[r2SCAN shifted to the HSE06 gap] Tl5SbO5 in Cmc21: calculated onset above band gap = 0.41 eV, onset of direct absorption at 10 per μm = 2.87 eV, direct absorption at 589 nm = 0.00 per μm, efficiency of an ideal solar cell 0.5 μm thick by direct absorption = 11.6 %
[r2SCAN] CsBaMg2F7 in P4/mmm: volume = 15.9 Å³/atom
[HSE06] BeSnP2 in I-42d: calculated band gap = 1.64 eV
[r2SCAN] Mg3Ni2Rh in P-3m1: elastic constant (C11) = 204 GPa, elastic constant (C12) = 66.8 GPa, elastic constant (C13) = 55.3 GPa, elastic constant (C33) = 218 GPa, elastic constant (C44) = 55.6 GPa, elastic constant (C14) = -16.8 GPa